DFT results

| Formula | Symmetry | Theory | Result |
|---|---|---|---|
| SrTmInBr6 | #163 | r2SCAN+rVV10 | volume 36 Å³ per atom |
| La7Sn3C2 | Cmmm | r²SCAN | mean Bader charge (La) 1.34 e; mean Bader charge (Sn) -1.81 e; mean Bader charge (C) -1.97 e |
| Ca2NiAl3 | #194 | r²SCAN | nearest neighbours (Ni–Al) 2.64 Å; nearest neighbours (Ca–Al) 3.13 Å |
| Na3ThI7 | #8 | r2SCAN+rVV10 | mean Bader basin volume (Na) 10.7 Å³; mean Bader basin volume (Th) 23.4 Å³; mean Bader basin volume (I) 53.2 Å³ |
| LaPdZn6 | #123 | r²SCAN | mean Bader basin volume (La) 23.2 Å³; mean Bader basin volume (Pd) 20.3 Å³; mean Bader basin volume (Zn) 17.3 Å³ |
| BaPt2ZnIn | #119 | r²SCAN | quadrupole coupling size (Zn) 3.88 MHz; highest NQR line (Zn) 1.16 MHz; field gradient Vzz (In) -1.63 ×10²¹ V/m²; field gradient's asymmetry (In) 0.00; quadrupole coupling size (In) 30.5 MHz; highest NQR line (In) 5.09 MHz |
| Y4CoBi | #15 | r²SCAN | sizes of spin moments (with spin-orbit coupling, Y) 0.11 μB; sizes of spin moments (with spin-orbit coupling, Co) 1.18 μB |
| CaAu4Ga2Al | #166 | r²SCAN | formation energy -0.4 eV per atom |
| In5Bi6 | #71 | r2SCAN+rVV10 | resistivity times mean free path along worst axis 19.3 ×10⁻¹⁶ Ω m² |
| Y6Ru5Zn | #65 | r²SCAN | width of hyperbolic range 0.00 eV; mean interband ε2 from 800 to 2500 nm 41 |
| FrGaH3 | C2/m | r²SCAN | formation energy -0.3 eV per atom |
| KPdF4 | Cmcm | r2SCAN shifted to the HSE06 gap | refractive index at long wavelengths 2.13; electronic permittivity 4.53; refractive index at 589 nm 2.73; birefringence at long wavelengths 0.913; birefringence at 589 nm 1.950; onset of direct absorption at 1 per μm 2.46 eV |
| CaY3Ag4 | #123 | r²SCAN | volume 24 Å³ per atom |
| pyrochlore manganese pyroantimonate | - | r2SCAN+U | sizes of spin moments (with spin-orbit coupling, Mn) 4.31 μB |
| La2Pd2Si | #15 | r²SCAN | resistivity times mean free path along worst axis 103 ×10⁻¹⁶ Ω m² |
| CuAgSn4 | #15 | r²SCAN | interband ε2 (3 eV) 11; interband ε2 (5 eV) 3.5 |